Simulation summary

3C-SiC (space group F-43m) with 0.926% of the C atoms replaced by B (4.5×10²⁰ cm⁻³) (periodic dopants in charge state q = 0, undoped lattice parameters from r2SCAN, w/o SOC) was studied in TASK on r²SCAN geometries (remark: not checked against measurements; its carriers are neither clearly free nor bound; the valence band edge is ill-defined), where its doping-induced shift of the lowest level of the split valence band edge (minority spin) equals -0.129 eV, its VBM spectral weight in the lowest of its split levels (minority spin) equals 50 %, its doping-induced shift of the second-lowest level of the split valence band edge (minority spin) equals 0.246 eV and its minority-spin spectral weight of the second-lowest VBM sublevel equals 48 %.

Within PBE0-D3(BJ) on r²SCAN+rVV10 geometries, the reaction Si-CH3 + CH3OH → Si-OCH3 + CH4 of one molecule with one Si-CH3 bond in amorphous carbon-doped silicon oxide (SiCOH) with a methyl/Si molar ratio of two thirds (represented by Si27C18O45H54) (one bond selected for low ETS, r = 1.83 Å, θ(Si–C–X) = 111°/111°/111°, nearest neighbors of attacked Si: 3 O and 1 C, of leaving C: 3 H and 1 Si) (remark: barely checked against measurements; the glass is a bond-switching model; probably about 0.2 eV too low, to judge by coupled cluster on molecules) is found to have a TS energy (relative to the isolated molecule and bare glass) of 1.59 eV and a reaction barrier measured from the molecule's most stable state beside the bond of 2.09 eV.

Within r²SCAN+rVV10//rev-vdW-DF2, the CHC overlayer on ZrSi2(021) (Si termination, c < a < b) (lateral cell area: 0.92 nm²) (remark: not checked against measurements) is found to have an integral formation energy per adsorbate at 1.1 nm⁻², CH4(g)/H2(g) references of 3.02 eV, an integral formation energy per adsorbate at 2.2 nm⁻², CH4(g)/H2(g) references of 3.04 eV, an integral formation energy per adsorbate at 3.3 nm⁻², CH4(g)/H2(g) references of 3.07 eV, an integral formation energy per adsorbate at 5.5 nm⁻², CH4(g)/H2(g) references of 3.21 eV and an integral formation energy per adsorbate at 6.6 nm⁻², CH4(g)/H2(g) references of 3.23 eV.

The reaction Hf(NMe2)4 → C8H23HfN4* + H* (by C-H scission; Hf(NMe2)4 = tetrakis(dimethylamido)hafnium) at a full inhibitor layer of acetic acid (bound by AcOH → C2H3O* + O* + ½ H2; 3.9 per nm²) on bare Mo(110) (1.54 nm² cell) was studied in r²SCAN+rVV10, where its C–H distance between the reacting atoms in the transition state equals 1.51 angstrom, its H–Mo distance between the reacting atoms in the transition state equals 1.98 angstrom and its C–Mo distance between the reacting atoms in the transition state equals 3.17 angstrom.

polar orthorhombic (Pca21) ZrO2 with Gd on 18.8% of the cation sites and compensating vacancies on 4.69% of the O sites (stress-free, one quasi-random Zr26Gd6O61 cell, single domain, axis 1 the long one and 3 along the polarization as counted from fluorite) was studied in r²SCAN+rVV10 (remark: not checked against measurements; the polar phase is strongly distorted; a more distorted form of the stress-free polar phase is lower; linear only in small strains), where its elastic stiffness C11 equals 303 GPa, its elastic stiffness C22 equals 369 GPa, its elastic stiffness C33 equals 359 GPa, its elastic stiffness C23 equals 133 GPa, its elastic stiffness C13 equals 96 GPa and its elastic stiffness C12 equals 131 GPa.

Within LAK, BaCuAs (P63/mmc) (r2SCAN structure) (remark: without dispersion, so weakly bound layers or chains may lie too far apart; its Fermi surface is small, so slight doping could change this greatly; it has a gap, or nearly one, in some functional, so may be no metal) is found to have a Sharvin conductance per unit area through the (0001) plane of 0.0130 ×10¹⁵ S/m², a Sharvin conductance per unit area through the (10-10) plane of 0.0204 ×10¹⁵ S/m², a Sharvin conductance per unit area through the (11-20) plane of 0.0204 ×10¹⁵ S/m² and a Sharvin conductance per unit area through the (10-11) plane of 0.0196 ×10¹⁵ S/m².

Within PBEsol, perovskite SrTiO3 with 1 La for Sr and 1 Al for Ti in 4 formula units (lowest arrangement found, (110) film at -2% biaxial strain, space group Pm, pseudocubic axes a ≤ b, single domain at 0 K and fixed strain) (remark: the same calculation in r2SCAN+rVV10 missed its lab check; for one orientation of the dopants; the cell is polar, so this may be a frozen ferroelectric's response; its symmetry isn't settled; r2SCAN+rVV10 missed a lab check of how strain shifts anatase's soft mode; omits the quantum motion that keeps real SrTiO3 non-polar) is found to have an electric-field-induced polarisation at 1 MV/cm along the softer of the two film-normal directions of 6.61 μC/cm² and an out-of-plane energy storage density at 1 MV/cm (softer polarity) of 3.16 J/cm³.

wurtzite GaN with In on 33.3% of the cation sites ((0001) film at -1% biaxial strain, one quasi-random Ga32In16N48 cell, single domain) was studied in PBEsol (remark: the same calculation in r2SCAN+rVV10 missed its lab check), where its d33,f (clamped film, out-of-plane) equals 2.38 pm/V.

the step in which adsorbed CH3C(O)CHC(CH2)O and adsorbed O react to give adsorbed CH2C(O)CHC(CH2)O and adsorbed OH on Pt(111) was studied in optB88-vdW//rev-vdW-DF2 (remark: the same calculation in rev-vdW-DF2 missed its lab check; the barrier may be too low, as DFT didn't follow the whole path), where its Ea relative to separately adsorbed reactants equals 1.00 eV.

BF3 adsorbed on bare α-Al2O3(0001) (coverage 0.73 per nm², intact) was studied in r²SCAN+rVV10 (remark: not checked against measurements; partly dissociated, with a bond stretched by over 18%), where its adsorption energy (negative if bound) equals -1.79 eV.

Within LAK on r²SCAN geometries, an O atom (bonded to 1 Ga and 2 Zn at 1.79 to 1.95 Å) in a-In–Ga–Zn–O with cation ratio In:Ga:Zn = 1:3:6 (sample 1, generated by quenching, no defect introduced) (remark: such values missed their lab check; a learned potential made the glass) is found to have an electric quadrupole coupling constant C_Q of the O-17 nucleus of 5.00 MHz.

W_3/θ-TaN(0001) with 1 ML NH occupying the next N sites (non-reacted adsorption configuration) was studied in r²SCAN+rVV10 (remark: this method missed its lab check; rests on an intact structure that is metastable against reacting with the surface; the slab's magnetism may be an artefact; an idealized termination), where its energy of the heaped or upright form less the flat-lying form equals -2.74 eV.

Hf0.5Zr0.5O2:(Lu,Ta) in the polar Pca2₁ phase, on 12.5% and 12.5% of cation sites respectively (no applied stress, one quasirandom Hf12Zr12Lu4Ta4O64 supercell, single-domain homogeneous reversal by way of the T phase (P4_2/nmc)) was studied in HSE06 on r²SCAN+rVV10 geometries (remark: not checked against measurements), where its ΔEsw (switching barrier) equals 47.4 meV per formula unit.

Within B2GP-PLYP-D3(BJ)//ωB97X-D3(BJ), the gas-phase dissociative ionization e⁻ + InMe2(nBu) → InMe2 + nBu⁺ (rearranged) + 2 e⁻ (remark: not checked against measurements) is found to have a thermodynamic threshold (T = 0 K) of 9.56 eV.

Within PBEsol, randomly placed Al atoms on Ti sites in Ti3Al (P63/mmc) (6.2 per 100 lattice sites, or 8% of the Ti sites) is found to have a ρ_calc of 4.26 g/cm3 and a relative volume difference from the pristine crystal with the same number of sites (uncertain by 0.5 percentage points or more) of -0.3 %.

the reaction TiCpCl2* → TiCpCl* + Cl* on Al-terminated γ-TiAl(110) was studied in harmonic transition-state theory on r²SCAN+rVV10//rev-vdW-DF2 (remark: the same calculation in rev-vdW-DF2 missed its lab check on barriers; the energy of spin polarization is rev-vdW-DF2's; the slab's lower magnetic state isn't used), where its log10 of the forward rate constant in s⁻¹ at 200 °C equals 9.4, its log10 of the forward rate constant in s⁻¹ at 300 °C equals 10.0, its log10 of the forward rate constant in s⁻¹ at 400 °C equals 10.5 and its log10 of the reverse reaction rate per site in s⁻¹ at unit coverages and 300 °C equals 11.1.

(Al, Ta) co-doped rutile TiO2 with 1 Al and 1 Ta on Ti sites in 8 formula units (lowest-energy ordering identified, epitaxial (110) film strained biaxially by +2%, P1, parent rutile axes with a ≤ b) was studied in PBEsol (remark: not checked against measurements; for one orientation of the dopants), where its cell length a equals 4.614 angstrom, its cell length b equals 4.617 angstrom, its c equals 3.008 angstrom, its V_cell/Z equals 32.02 Å³ and its largest departure of a unit-cell angle from 90° equals 2.0 °.

The Ru-H pair (Ru on Al's site and interstitial H) in aluminium (Al) (Fm-3m) (108-site supercell, pair separation 4.41 Å, 1 common host neighbor, H coordinated by 4 Al) was studied in r²SCAN, where its excess relaxation volume of the pair over the two separated defects combined equals 0.0 Å³, its greatest distance moved by a host atom equals 0.17 angstrom, its partial charge on ruthenium from Bader analysis equals -3.24 e, its nearest Ru–Al separation equals 2.71 angstrom, its offset Δr(Ru) from the lattice site equals 0.06 angstrom and its partial charge on hydrogen from Bader analysis equals -1.16 e.

rhombohedral InGaZnO4 (R3m) with Sn substituting for 11.1% of the In (1.4×10²¹ dopants per cm³) (gallium and zinc occupying different crystal layers, neutral dopant superlattice, r2SCAN cell parameters of the undoped host, SOC excluded) was studied in r²SCAN (remark: the same calculation in HSE06 missed its lab check), where its m*_opt ∥ c (undoped host, rigid bands, same n) equals 0.519 mₑ and its in-plane (⊥ c) electron optical mass for the rigid-band host at equal carrier concentration equals 0.444 mₑ.

the gas-phase dissociative electron attachment e⁻ + Si(nPr)Cl → SiCl⁻ + nPr was studied in CCSD(T)//ωB97X-D3(BJ) (remark: not checked against measurements), where its thermodynamic threshold (T = 0 K) equals 1.75 eV.

Within PBEsol ΔSCF on r²SCAN geometries, Ir_Al in aluminium nitride (AlN) (charge +2, atom: N with 1 Ir at 1.93 Å and 3 Al at 1.95 Å, 1.9 Å from the defect) (remark: such values missed their lab check) is found to have a N 1s core-level shift relative to the perfect crystal of 2.06 eV.

Ta-doped polar orthorhombic (Pca2_1) ZrO2 with Ta on 12.5% of the cation sites and compensating vacancies on 3.12% of the cation sites (unstressed, disorder represented by a single Zr27Ta4O64 quasirandom cell) was studied in r²SCAN (remark: not checked against measurements), where its BH equals 187 GPa and its GH equals 98 GPa.

the aqueous conversion of [Mg(HO2)(OH)(H2O)4] (octahedral, singlet, ligand bound by 1 O, protonated at O) to [Mg(HO2)(OH)(H2O)3] (trigonal bipyramidal, singlet, ligand bound by 1 O, protonated at O) (balanced by liquid water; ligand, in any protonation state: peroxide) was studied in ωB97M-V/SMD//B3LYP-D4 with 12 explicit outer waters and a learned potential's vibrations (remark: not checked against measurements; unsure by about 10 kJ/mol), where its ΔG⦵ at 25 °C equals 10.0 kJ/mol.

Within LAK + Boltzmann transport with a constant mean free path, YNiAl (P-62m) (r2SCAN-optimized geometry) (remark: the same calculation in r2SCAN missed its lab check; so anisotropic that a polycrystal's value can lie far from the mean) is found to have an apparent carrier concentration from the magnitude of the mean Hall coefficient at 295 K of 16.7 ×10²² cm⁻³ and a μH/λ at 295 K (mean free path λ in nm) of 0.304 cm2/V·s.